Ti-Au-Al compound TiAuAl<sub>2</sub> (space group P4/mmm), (111) slab | RPBE | adsorption energy of whole N2 in RPBE: -0.46 eV
La-Zn-Ga compound LaZnGa (space group Pnma), (101) slab | RPBE | adsorption energy of whole N2 in RPBE: -0.24 eV